Hf3TiN4 in Pm-3m was studied in DFT (r2SCAN), where its electronic DOS in a window of about ±0.4 eV centered on the Fermi energy equals 0.351 states/eV per atom.

Within DFT (r2SCAN), tetragonal O8 Sn1 Zr3 in I-42m is found to have a density ρ of 6.318 g/cc, a mean nearest-neighbour (NN) spacing of 2.038 Å, a lattice parameter a of 5.094 Å, a cell parameter along the c axis of 10.54 Å, an average bond length from Zr to its 4 closest atoms of 2.097 Å and an average bond length from Sn to its 4 closest atoms of 1.977 Å.

Within HSE06@PBE, cubic Ba1 La1 O6 P1 Pb1 in F-43m is found to have a calculated VBM–CBM gap of 4.48 eV.

A (110) slab of Al1 Pt1 (t ≈ 13 Å, outermost Al atoms replaced with Ge) was studied in DFT (LDA), where its electronic DOS in a window of about ±0.2 eV centered on the Fermi energy equals 0.387 states/eV per atom.